Calculated properties

Within r²SCAN+D3(BJ)-ATM+SOC, the (1 0 1) surface plane of tetragonal Sr4Mg3 (I4/mmm, no. 139) (8.1 Å thick) (remark: doubtful: it includes the strain energy of another functional's geometry) is found to have an E_surf of 0.58 J m⁻².
Within GGA-PBEsol, lead on the lithium site (Pb_Li) in orthorhombic LiScTi2O6 (Pmc2_1, no. 26) (1/4 substitution) is found to have a substitution energy E_sub of 4.14 eV.
The (110) surface of La3AuZn2 (P4/mmm) (5.3 Å film) was studied in r²SCAN, where its work function φ equals 2.79 eV.
monoclinic SnGe3Te4 (Pm, no. 6) was studied in rVV10, where its calculated largest spacing between adjacent energy levels near the Fermi level equals 0.487 eV and its calculated energy separation between the highest filled and lowest empty states equals 0.487 eV.
The (100) surface of Ta2W3Si10 (C2/m) (12.5 Å film) was studied in WC (remark: doubtful: it includes the strain energy of another functional's geometry), where its E_surf equals 2.44 J m⁻².
A neutral tin-on-nickel antisite (Sn_Ni) (next to 4 Cu, 4 Ni and 4 Sn) in orthorhombic Ni3Cu3Sn2 (Pmmm, no. 47) (cell size N_atoms = 32) was studied in v2-sregTM, where its density of states N(E) averaged over approximately EF ± 0.4 eV equals 0.456 states/eV per atom.
Sulfur on the chlorine site (S_Cl) (site 1 of 2) in rhombohedral Na2PbMnCl6 (R3, no. 146) (1/24 substitution) was studied in LDA (remark: doubtful: it includes the strain energy of another functional's geometry), where its substitution energy E_sub equals 2.08 eV.
Within HSE06, nickel on the platinum site (Ni_Pt) in tetragonal Zr4PtAg (P4/mmm, no. 123) (1/4 substitution) is found to have a density of states N(E) averaged over approximately EF ± 0.4 eV of 0.467 states/eV per atom.
Within r²SCAN, a (100) film of Na3H2I (thickness t ≈ 9 Å (ordered-cell indices)) is found to have a calculated band gap Eg of 4.15 eV.
The (11-20) surface plane of trigonal dihafnium sulfide (P-3m1, no. 164) (10.3 Å thick) was studied in r²SCAN+SOC, where its work function φ equals 3.33 eV.
Within MS1, a (100) film of ZrTiAs (roughly 8 Å in thickness, outermost Ti sites occupied by Ta) is found to have a work function φ of 3.85 eV.
A neutral aluminum-site vacancy (V_Al) (site 3 of 3) in orthorhombic Ga3Al3PSb5 (Pmm2, no. 25) (cell size N_atoms = 24) was studied in r²SCAN, where its average outward movement of the atoms coordinating the defect site equals -0.234 angstrom and its maximum host-atom displacement Δr_max equals 0.260 angstrom.
Within SCAN+rVV10, the (1 0 0) surface plane of tetragonal ZrIn2Al (I4/mmm, no. 139) (6.2 Å thick) is found to have a calculated band gap Eg of 0.00 eV.
Within r²SCAN+D3(BJ)-ATM, a neutral Ta vacancy in Ta2V3W (R-3m) (24-atom cell, from the pure elements) is found to have a formation enthalpy of 7.15 eV.
Iridium on the magnesium site (Ir_Mg) in orthorhombic MgCu2O3 (Pmmn, no. 59) (1/8 substitution) was studied in HSE06, where its maximum atom-resolved spin moment equals 0.714 μ_B.
Co6Pd (R-3m) was studied in PET-OMat-S (machine-learned potential), where its bulk modulus equals 174 GPa.